Calculated properties

## the second transition state in the aqueous cleavage of the Ge-S bond of Ge(OH)3-SGeH3 (a cluster model of sulfur-passivated germanium) by H3PO4, 3 further explicit waters, etchant at 1 mol/L, associative path; at this point: Ge-S breaks and H transfer
ωB97M-V/SMD//B3LYP-D4 results
Wiberg bond order (WBO) of the germanium–sulfur bond to the leaving group: 0.14
intrinsic atomic orbital (IAO) charge on the Ge center: 1.76 e
intrinsic atomic orbital (IAO) charge of the departing sulfur: -0.81 e

## the first transition state in the aqueous cleavage of the Ge-S bond of GeH2(OH)-SGeH3 (a cluster model of GeS2) by water, 3 further explicit waters, in pure water, associative path; at this point: Ge-O forms and 3 H transfers
ωB97M-V/SMD//B3LYP-D4 results
Wiberg bond order (WBO) of the germanium–sulfur bond to the leaving group: 0.47
intrinsic atomic orbital (IAO) charge on the Ge center: 1.01 e
intrinsic atomic orbital (IAO) charge of the departing sulfur: -0.68 e
Wiberg bond index of the forming Ge–O bond: 0.52

## the transition state in the aqueous cleavage of the Ge-S bond of GeH2(OH)-SGeH3 (a cluster model of GeS2) by HCl, 3 further explicit waters, etchant at 1 mol/L, its parts already together, direct path with no adduct; at this point: Ge-Cl forms, Ge-S breaks and H transfer
ωB97M-V/SMD//B3LYP-D4 results
Wiberg bond order (WBO) of the germanium–sulfur bond to the leaving group: 0.16
intrinsic atomic orbital (IAO) charge on the Ge center: 0.97 e
intrinsic atomic orbital (IAO) charge of the departing sulfur: -0.62 e
Wiberg bond index of the forming Ge–Cl bond: 0.73